* intermetallic LaAuSn [F-43m, No. 216]: r2SCAN shifted to the HSE06 gap n∞ 4.53, high-frequency dielectric constant 20.5, RI at 589 nm 4.52, photon energy at which the direct absorption coefficient reaches 1 μm⁻¹ 0.90 eV, theoretical blueshift of the absorption onset from the bandgap 0.57 eV, photon energy at which the direct absorption coefficient reaches 10 μm⁻¹ 1.35 eV